Simulation summary

## Cs2ZnBr4 (Pnma), (100) surface, ending in Br over Cs
r2SCAN+rVV10 results
filled surface states above valence top: 0.26 eV
tensile surface stress averaged over directions: 0.2 N/m

## F₆MgSrZn (P3̄1c), F-site vacancy
DD-RSH-CAM results
transition level above valence band (+1/0): 9.51 eV
transition level below conduction band (+1/0): 3.08 eV
transition level above valence band (0/-1): 9.80 eV
transition level below conduction band (0/-1): 2.79 eV

## (100)-oriented LiO₂Tb surface (Pnma), outermost layer O, subsurface Tb, from the bulk band edges
r2SCAN results
remark: 4f levels left out
electron affinity: 1.6 eV

## 2H-germanium, substitutional Si dopant, defect formation energy minimized over growth conditions
r2SCAN with HSE06 band edges results
formation energy with Fermi level in mid gap: 0.05 eV